FeAsS (space group P21/c), Br on S's site by r2SCAN with HSE06 band edges => emission bandwidth at room temperature for hole capture by a center of charge 0 0.23 eV
(011̄2)-oriented Mo₆AgS₈ Chevrel phase surface, S-terminated, with S and Mo beneath by DFT-r2SCAN => surface formation energy 0.66 J/m²
inverse spinel Ga₂MgO₄ (space group Imma, #74), oxygen-site vacancy (VO), 8i site at (0.24, 0.25, 0.0) by r2SCAN with HSE06 band edges (remark: further charges may be stable) => ZPL position for hole capture by a center of charge +1 2.89 eV, d_FC (hole capture, initial charge state +1) 1.40 eV, mean phonon energy ħω for hole capture at q = +1 43 meV, Huang–Rhys factor S (lower bound, hole capture, q = +1) 32.7, crossing-point barrier for nonradiative multiphonon hole capture by the center in charge state +1 0.39 eV, free-to-bound emission peak (radiative hole capture, initial q = +1) 1.48 eV
K2NiF4-type Ca2GeO4 (space group I4/mmm), Ca vacancy by r2SCAN with HSE06 band edges => zero-phonon line energy E_ZPL for capture of an electron by the defect with charge -1 3.71 eV, reorganisation energy λ for electron capture by a centre of charge -1 1.51 eV, mean phonon energy E_ph for capture of an electron by the -1 charge state 52 meV, lower limit of the Huang-Rhys parameter for electron capture at q = -1 28.9, configuration-coordinate crossing-point barrier for electron capture by the -1 charge state 0.79 eV, emission peak energy for radiative electron capture in charge state -1 2.19 eV
(101̄)-oriented Co₂P₃O₁₀ surface (space group P1̄, #2), O-terminated, with O, P, O and Co beneath by r2SCAN+U => empty surface state depth below E_C 0.13 eV, isotropic part of the surface stress tensor (positive for tension) -0.4 N/m
VTl₃Se₄ (space group I4̄3m, #217), cerium dopant on a thallium site (Ce_Tl) by r2SCAN+rVV10 with HSE06 band edges => number of unpaired electrons in the +3 charge state 0.00, number of unpaired electrons in the +2 charge state 1, number of unpaired electrons in the +1 charge state 2, number of unpaired electrons in the 0 charge state 3, number of unpaired electrons in the -1 charge state 4
YAl₀.₅Ti₀.₅O₃ (space group Pnma, #62), chemically disordered alloy by r2SCAN+U => site-averaged size of the atomic-sphere spin moment on titanium 0.67 μ_B
CuPtBa₄ (space group P2/m, #10) by r2SCAN+rVV10 => minimum Ba–Pt interatomic distance 3.09 angstrom, minimum Ba–Cu interatomic distance 3.19 angstrom
β-Si₃N₄, phosphorus–phosphorus defect pair (PSi–PSi) by DFT-HSE06 (remark: some electrons of P_Si–P_Si(-4) may be the host's own; P_Si–P_Si(-4) may not be converged) => metastable ε(3-/4-) − E_v 4.86 eV, metastable E_c − ε(3-/4-) 0.91 eV
TiZrPb₂O₆ (space group R3m, #160), hydrogen dopant on an oxygen site (HO), Wyckoff position 9b at (0.17, 0.83, 0.29) by DFT-HSE06 => ε(+/0) − E_v 3.06 eV, donor ionization energy (+/0) 0.85 eV
baddeleyite-type HfO₂, interstitial molybdenum atom (Moᵢ) by DD-RSH-CAM (remark: further charges may be stable) => ε(6+/5+) − E_v 0.85 eV, E_c − ε(6+/5+) 6.02 eV, ε(5+/4+) − E_v 1.76 eV, E_c − ε(5+/4+) 5.11 eV, ε(4+/3+) − E_v 2.64 eV, E_c − ε(4+/3+) 4.23 eV
(001)-oriented In₄Au₃La surface (space group P4/mmm, #123), terminated by a half layer of Au, with 2 In beneath by DFT-r2SCAN => isotropic part of the surface stress tensor (positive for tension) 0.2 N/m
Ag₁₀Si₃S₁₁ (space group P1̄, #2), nitrogen dopant on a sulfur site (NS), 2i site at (0.48, 0.4, 0.43), under the growth conditions most favorable for the defect by r2SCAN with HSE06 band edges => formation energy for E_F in the middle of the band gap 1.25 eV
FeCo (space group Fd-3m), (100) surface, ending in FeCo over FeCo by DFT-r2SCAN => isotropic part of the surface stress tensor (positive for tension) 2.0 N/m
Ag₄SiO₄ (space group P4₂/n, #86), carbon dopant on an oxygen site (CO) by r2SCAN with HSE06 band edges => number of unpaired electrons in the +1 charge state 1, number of unpaired electrons in the -1 charge state 1
(211)-oriented MoLa₂O₅ surface (space group I4/m, #87), terminated by 4 O, with MoO beneath, from the bulk band edges by r2SCAN+U => conduction band minimum below the vacuum level 3.57 eV
LiSr₂CN₂Br₃ (space group Fd3̄m, #227), bromine-site vacancy (VBr) by r2SCAN with HSE06 band edges => number of unpaired electrons in the +1 charge state 0.00, number of unpaired electrons in the 0 charge state 1, number of unpaired electrons in the -1 charge state 0.00
Sn₂CdCaSe₄ (space group P2/m, #10), antimony dopant on a tin site (SbSn), 1g (0.5, 0, 0.5), in the defect's most favourable growth limit by r2SCAN+rVV10 with HSE06 band edges => formation energy (charge +1, Fermi level at VBM) 0.10 eV, formation energy (charge 0, Fermi level at VBM) 0.37 eV
Ba3SrNb2O9 (space group P63/m), (10-14) surface, ending in 2 O over O, from the bulk band edges by DFT-HSE06 => valence band maximum below the vacuum level 6.34 eV
(111)-oriented Hg₂GeO₄ surface (space group Fddd, #70), Hg-terminated, with O beneath, from the bulk band edges by DFT-r2SCAN => conduction band minimum below the vacuum level 4.88 eV
quartz (SiO₂) (space group P3₂21, #154), chromium dopant on a silicon site (CrSi) by r2SCAN with HSE06 band edges => ε(-/2-) − E_v 7.53 eV, E_c − ε(-/2-) 0.25 eV
(100)-oriented Bi₄Pt₃La₃ surface (space group I4̄3d, #220), LaPt-terminated, with 2 Bi beneath and, on the other side, terminated by 2 Bi, with La₂Pt₂ beneath by r2SCAN+rVV10 => mean E_surf 1.07 J/m², average of the principal surface stresses (mean of both faces, tension positive) 0.3 N/m
alpha-AlF₃, magnesium dopant on an aluminum site (MgAl) by r2SCAN with HSE06 band edges (remark: further charges may be stable) => acceptor ionization energy (0/-) 3.17 eV, E_c − ε(0/-) 7.34 eV
diamond cubic Si, aluminum–hydrogen defect pair (Al_Si–Hᵢ) by DFT-r2SCAN => complex binding energy (Al_Si (q = -1) + Hᵢ (q = +1) -> (Al_Si–Hᵢ) (q = 0), positive means attraction) 1.01 eV
(111)-oriented L21 ZnCo₂Ge surface, Co-terminated, with Ge beneath by DFT-r2SCAN => work function 3.87 eV
Mg3ZnO4 (space group P-43m), Mg vacancy, in the growth that favours it most by r2SCAN with HSE06 band edges => formation energy for E_F in the middle of the band gap 3.60 eV
In2HfF6 (space group P-3m1), (0001) surface, ending in In over 3 F, from the bulk band edges by r2SCAN+rVV10 => conduction band minimum below the vacuum level 3.18 eV
Er2Pd2In (space group P4/mbm), (100) surface, ending in Pd over Er by DFT-r2SCAN => work function 3.75 eV
Li2ZnSnSe4 (space group Pc), Sn vacancy, in the growth that favours it most by r2SCAN with HSE06 band edges => formation energy for E_F in the middle of the band gap 2.15 eV
Sb₂Se₃ (space group C2/m, #12), selenium on the antimony site (SeSb), 4i site at (0.11, 0, 0.45) by r2SCAN+rVV10 with HSE06 band edges (remark: further charges may be stable) => zero-phonon line energy E_ZPL for capture of an electron by the defect with charge +1 0.44 eV, reorganisation energy λ for electron capture by a centre of charge +1 0.51 eV, mean phonon energy E_ph for capture of an electron by the +1 charge state 9 meV, lower limit of the Huang-Rhys parameter for electron capture at q = +1 54.6, configuration-coordinate crossing-point barrier for electron capture by the +1 charge state 0.00 eV
Fe2P-type Pt2Ge (space group P-62m), neutral Pt vacancy, site 3f at 0.38 0 0, Pt-rich by DFT-r2SCAN (remark: Another defect let the crystal relax to a form that is 11 meV per atom lower, so the crystal is unstable at 0 K, and these numbers are for the undistorted form) => unrelaxed defect formation energy 0.44 eV, change in total magnetic moment 0.0 μ_B
ordered Sr₀.₈Ca₀.₂O (space group I4/m, #87), strontium on the calcium site (SrCa), Δμ at the growth limit of lowest defect ΔH_f by r2SCAN with HSE06 band edges (remark: Its formation energy is below zero at every Fermi level, so either the crystal takes up this defect in bulk, or a competing phase that would limit it isn't listed) => formation energy for E_F in the middle of the band gap -0.14 eV